Computed values

Crystal  Space group  Theory  Remark  ⟨vF⟩ [10⁵ m/s]
CuInAsCl  R3m, #160  DFT (LDA)  doubtful  4.615